crystal; case; functional; energy of a vacancy of the least electronegative element [eV]; change of the net moment by a vacancy [μB]
B1 HfN; neutral vacancy on the hafnium sublattice; DFT-r2SCAN; 1.25; 0.00